{"compound": "delafossite copper gallium oxide", "space_group": "R-3m", "method": "DFT (r2SCAN)", "density [g/cm3]": 6.30, "cohesive energy (E_coh) [eV atom⁻¹]": 4.61, "measured": "density 6.034 g/cm³ (X-ray)"}